Formula & Space group & Case & Functional & E_vac − EF [eV] & experimental value \\
\hline
MgMnPd6 (101) & I4mm, no. 107 & top layer Pd, then Pd, Pd, Pd, Pd and Mn & r²SCAN & 4.8 & - \\
Ba2PdGa10 (101) & I4/mmm, no. 139 & top layer a half-occupied layer of Ba, then Ga and Ga & r²SCAN & 3.5 & - \\
Mn6Ge2B (11-20) & P-62m, no. 189 & top layer 2 Mn, then Ge2B & r²SCAN & 4.1 & - \\
CaAuGa6 & P4/mmm & (101) surface, ending in Ca over Ga & r²SCAN & 3.1 & - \\
zeta-FeZn13 (100) & - & top layer Zn, then 2 Zn & r²SCAN & 4.4 & - \\
CeOs2B2 (001) & Fddd, no. 70 & top layer Os, then CeB2 & r²SCAN & 3.5 & - \\
LaIn3 (111) & Pm-3m, no. 221 & top layer LaIn3, then LaIn3 & r²SCAN & 3.6 & - \\
UNiAl (10-10) & P-62m, no. 189 & top layer U, then Ni & r²SCAN & 2.9 & - \\
orthorhombic molybdenum nickel boride (001) & - & top layer a half-occupied layer of Mo, then NiB2 & r²SCAN & 3.6 & - \\
Ca2Pt4P3 (001) & I-4m2, no. 119 & top layer a half-occupied layer of Ca, then Pt & r²SCAN & 3.3 & - \\
Sr2Pd2In (110) & C2/c, no. 15 & top layer a half-occupied layer of Sr, then Pd & r²SCAN & 2.3 & - \\
V6SiSb (111) & Pm-3, no. 200 & top layer 3 V, then Sb & r²SCAN & 3.8 & - \\
CaCu5 & P6/mmm & (0001) surface, ending in 3 Cu over CaCu2 & r²SCAN & 4.4 & - \\
Sc2Mg2AgAu2Zn (001) & P-4m2, no. 115 & top layer AuZn, then ScMg & r²SCAN & 4.3 & - \\
Ti3SiC2 (titanium silicon carbide) & P6_3/mmc, no. 194 & (10-10) surface plane, top layer a half-occupied layer of TiSi, then TiC & r²SCAN & 4.2 & Ti3SiC2 (P63/mmc): work function 5.07 eV \\
Ni3Cu & P-6m2 & (0001) surface, ending in Ni over Ni and Ni & r²SCAN & 4.9 & - \\